Computed values

Formula; Symmetry; System; Method; Remark; Result
Ge DB with Ge_2O backbonding near the Al₂O₃/Ge(001) interface; -; 0.3 Å into the Ge from interface 2, the lower (001) face of Ge against Al2O3, total charge 0, reaction: Ge-H + H2O → Ge-OH + H2; r2SCAN+rVV10; "one path at one site in one model; not checked against measurements"; "energy barrier from the initial state to the transition state 1.67 eV; activation energy for the reverse reaction, E_a,r 0.73 eV; ΔE = E_final − E_initial 0.94 eV"
gas-phase proton-transfer ligand exchange between Si(CH₃)₃(N(CH₃)₂) and PH₃ forming CH₃Si(CH₃)₂PH₂ + HN(CH₃)₂; -; -; ωB97X-D3(BJ); -; "r(Si–P) for the bond formed in the first product 2.25 Å; first-product Mayer bond order for the newly created Si–P bond 1.04; net atomic charge of Si in the first product by Hirshfeld partitioning 0.33 e; r(H–N) for the bond formed in the second product 1.01 Å; Mayer bond order of the new H-N bond in the second product 0.98"
first transition state in the aqueous cleavage of the Ge-Si bond of Ge(OH)3-SiH3 (a cluster model of SiGe) by F⁻ with NH4⁺; -; "3 further explicit waters, etchant at 1 mol/L, its parts already together, associative path; at this point: Ge-F forms"; ωB97M-V/SMD//B3LYP-D4; -; "Wiberg index of the scissile Ge–Si bond to the leaving group 0.92; IAO charge on the central Ge atom 1.33 e; net atomic charge of the leaving Si from IAO population analysis 0.43 e; Ge-F Wiberg bond order (forming bond) 0.12"
galena (lead sulphide); Fm3̄m; O_S; r2SCAN+rVV10; -; Q_Bader(O), q = 0 -1.23 e
α-quartz silicon dioxide; -; N_O–S_O complex, lowest-energy structure taken separately for each charge; HSE06 hybrid DFT; not checked against measurements; defect relaxation volume for q = 0 20.0 Å3
Co diffusion along the Σ7 (21-30)[0001] symmetric tilt grain boundary in hcp Ru; -; -; r2SCAN meta-GGA; this method missed its lab check; Arrhenius activation energy for diffusion along [45̄10], including any point-defect formation term 3.54 eV
an adatom of Mg on free-standing monolayer 2H-MoTe2; -; -; dielectric-dependent range-separated hybrid r2SCAN; "the defect holds the carrier little better than the perfect sheet does; such values missed their lab check"; "E(−1/0) - E_VBM 1.85 eV; E_CBM - E(−1/0) 0.05 eV; (0/-1) charge transition level relative to the vacuum level -3.55 eV"
2H-aluminium nitride; -; Y_Al–Nᵢ complex, charge 0, spin 1/2, about Cs symmetry, nucleus: N with 1 N at 1.34 Å, 2 Al at 1.79 to 1.91 Å and 1 Y at 2.29 Å, part of the defect and with the most spin, mean of 2 alike; HSE06 hybrid DFT; -; site-projected net spin of p character (PAW sphere) 0.260 electrons
aqueous cleavage of the Si-Si bond of Si(OH)-Si at a corner of a ten-atom cage cut from silicon and capped with H, as on a (111) face (a cluster model of silicon) by HF with H3O⁺; -; 3 more waters included explicitly, 1 mol dm⁻³ etchant with its components already associated, proceeds associatively; r2SCAN-D4/SMD//B3LYP-D4; "this method missed its lab check; a lower path may exist"; "overall free-energy barrier ΔG‡ (25 °C, largest climb from the reactants or any earlier minimum) 108.5 kJ/mol; log10 of the pseudo-first-order Eyring rate constant per bond in s⁻¹ at 25 °C and 1 mol/L preassociated etchant -6.2"
rutile TiO2; P42/mnm; Y on Ti's site, net spin 1 μB at charge 0 and 0 μB at charge -1; HSE06 hybrid DFT; "depends on the cell's size; from an extrapolated curve; such barriers missed their lab check, and real ones can be far lower"; Marcus barrier for electron capture in charge state 0 0.66 eV
H-covered Si(001)-2×1; -; "reaction GeCl4(g) + H* → GeCl3* + HCl(g) (exchange with a surface group; the two bonds swap partners) at a surface Ge atom next to Si, 2.36 nm² cell"; RPBE//r2SCAN+rVV10; not checked against measurements; "adsorption energy E_ads of the reactant (negative = exothermic) 0.29 eV; reaction energy with reactants and products at infinite separation 0.07 eV"
reaction NO(a) → N(a) + O(a) on HfN(100) with a mixed Hf/N termination; -; -; optB88-vdW//rev-vdW-DF2; "the same calculation in rev-vdW-DF2 missed its lab check; the path may rise further; only an estimate, as no saddle converged"; E_a from the adsorbed reactant 0.25 eV
Ga solute at the Σ11 (332)/[11̄0] symmetrical tilt grain boundary of bcc Mo; -; one segregated atom for every 0.93 nm² of boundary; GGA-PBEsol; only its sign in r2SCAN was checked against measurements; change in ideal work of separation per segregant atom, Rice-Wang thermodynamic model, segregant at its most favourable site on either fracture surface (negative if embrittling) -1.07 eV
hexagonal La2O3; P-3m1; N on O's site, net spin 0 μB at charge +7 and 1 μB at charge +6, in a metastable form at charge +7; HISS; "it has rearranged away from the named sites; a lower electronic state was found; one charge is never the lowest (negative U); an unsure charge correction; the host also self-traps holes; such barriers missed their lab check, and real ones can be far lower"; "hole capture barrier E_b (classical, CCD, initial charge state q = +6) 0.29 eV; Marcus hole-capture barrier, q = +6 0.25 eV"
zinc-blende indium(III) phosphide; F4̄3m; P_In, net magnetization 1 μB (q = +1), 0 μB (q = 0), metastable geometry for q = 0; DD-r2SCAN; such values missed their lab check; "E(q = +1, R_eq of q = 0) − E(q = +1, R_eq of q = +1) 0.21 eV; S (q = +1, from the q = 0 geometry) 14; effective phonon energy ħΩ in charge state +1, along the +1/0 configuration coordinate 14 meV; E(q = 0, R_eq of q = +1) − E(q = 0, R_eq of q = 0) 0.21 eV; S (q = 0, from the q = +1 geometry) 13; effective phonon energy ħΩ in charge state 0, along the +1/0 configuration coordinate 14 meV"
reaction Cu(P(CH3)3)(Cp)* → Cu(Cp)* + P(CH3)3* on Al-terminated θ-CuAl2(001) precovered with 16.4 H per nm²; -; slab area 1.83 × 10⁻¹⁴ cm² per cell; RPBE//rev-vdW-DF2; "the surface itself rearranges; the layer rearranges into a higher form than its reference, and a lower one may exist; may include a further rebuilding of the surface; the reactant is unbound in this method, so this means little"; E_a from the adsorbed reactant 0.42 eV
amorphous Si2N2O with 1.7 NH2, 3.4 OH and 3.4 NH per nm²; -; etch step (*N)(*O)2SiF + HF(g) + NH3(g) → (*N)(*O)SiF2 + *OH + NH3(g) (HF breaking the Si-O back bond, with NH3 as the proton's relay), at the Si that starts bonded to F at 1.59, O at 1.62, O at 1.62 and N at 1.70 Å, whose 1.62 Å bond breaks, 1.18 nm² cell; r2SCAN+rVV10; "one patch of a glass that a learned potential made; one site of one small amorphous model; the saddle covers only a later part of the step; the surface is metastable, as it has a lower form; so low a frequency is only rough"; TS imaginary frequency (lower bound) 128 1/cm
(Zn + Ta)-doped rutile TiO₂ (16-f.u. cell, Ti sites substituted with 1 Zn and 2 Ta); -; energetically preferred among the configurations studied, no residual stress, space group No. 8 (Cm), a ≤ b (ideal rutile host axes), monodomain at 0 K with strain held fixed; GGA-PBEsol; "the same calculation in r2SCAN+rVV10 missed its lab check; the rutile cell can't hold a distortion that may lower it; functionals disagree on how polar it is; the cell is polar, so this may be a frozen ferroelectric's response; undoped rutile TiO2 comes out much too soft"; "lowest principal value of the static dielectric constant κ 163; principal static dielectric constant ε_2 (ε_1 ≤ ε_2 ≤ ε_3) 230; largest principal static dielectric constant 251"
EtSH adsorbed on a free monolayer of MoSe2; -; adsorbed without dissociation, 0.66/nm²; RPBE-D3//r2SCAN+rVV10; not checked against measurements; adsorption energy E_ads (negative = exothermic) -0.39 eV
Ge–O bond scission by H₃PO₄ in water for GeH(GeH₃)₂–OH (a cluster model of Ge); -; 1 M etchant, 3 more waters treated explicitly, associative channel; r2SCAN-D4/SMD//B3LYP-D4; "this method missed its lab check; the change with temperature is unreliable; rough, as its top isn't a saddle"; "decadic logarithm of the Eyring–Polanyi rate per bond in s⁻¹ at 80 °C with etchant at 1 mol dm⁻³ 3.6; decadic logarithm of the Eyring–Polanyi rate per bond in s⁻¹ at 160 °C with etchant at 1 mol dm⁻³ 3.6"
α-MoO₃(010)-supported W_6 cluster (bare support); -; most stable cluster geometry obtained, surface reaction not included; HSE06+D3(BJ)//r2SCAN+rVV10; "the same calculation in r2SCAN+rVV10 missed its lab check; may include a change of the surface itself; an atom lies within the surface; includes a change of depth between the clusters; a larger cell may hold a lower, longer shape; rests on an intact structure that is metastable against reacting with the surface"; E_4 + E_2 − E_N (adsorbed clusters, N the total number of atoms) -0.92 eV
monoclinic HfO₂(1̄11) hydroxylated to 2.3 terminal OH/nm² and 2.3 bridging OH/nm²; -; "reaction O-GaMe2* + H2O → O-GaMe(OH)* + CH4 (co-reactant's ligand exchange; following O-H* + GaMe3 → O-GaMe2* + CH4; the grafted Ga is bonded to one O and one OH of the surface), simulation box cross-sectional area: 1.31 nm2"; rev-vdW-DF2//r2SCAN+rVV10; not checked against measurements; "adsorption energy E_ads of the reactant (negative = exothermic) -1.27 eV; reaction energy with reactants and products at infinite separation -1.63 eV; ΔE_rxn from separated reactants to products still adsorbed on the surface -1.85 eV; energy required to desorb the gaseous product 0.22 eV"
zinc-blende BP; F-43m; W on B's site, neutral, 1 unpaired electron, 1e20 defects/cm³; HSE06 (partly with r2SCAN force constants) + T-matrix and Boltzmann transport; "the same calculation in r2SCAN missed its lab check; leaves out scattering by the defect's spin or reorientation; rough, as its electronic state depends on the k-points; the force constants are rough"; "average mass-only phonon-defect scattering rate at 1.5 THz 1.5 ns⁻¹; average mass-only phonon-defect scattering rate at 2 THz 6.4 ns⁻¹; average mass-only phonon-defect scattering rate at 3 THz 140 ns⁻¹; average mass-only phonon-defect scattering rate at 4 THz 690 ns⁻¹; average mass-only phonon-defect scattering rate at 6 THz 79 ns⁻¹; average mass-only phonon-defect scattering rate at 8 THz 70 ns⁻¹"
reaction H₂O + Al(OH)₂(AsH₂)(H₂O) → AsH₃ + Al(OH)₃(H₂O) in aqueous solution; -; pure water as a continuum only, non-dissociated solutes at 1 mol/L; PBE0-D3(BJ)/SMD//B3LYP-D4; checked against only a few measurements; ΔG of reaction (25 °C) -73.0 kJ/mol